Compound	Space group	Method	Remark	Result
Sc$_5$InGa$_2$	#140	DFT (r2SCAN)	metallic, and in good metals electrons carry most of the heat	bulk-to-shear modulus ratio 1.47; longitudinal elastic wave velocity (v$_l$) 5.52 km/s; v$_t$ 3.30 km/s; mean sound velocity v$_m$ 3.65 km/s; Debye temperature (Θ$_D$) 389 K; theoretical minimum κ$_L$ 0.86 W/m·K
Cs$_3$NiCl$_5$	#2	hybrid DFT (HSE06)	-	max abs(m) in Ni atomic spheres 1.69 Bohr magnetons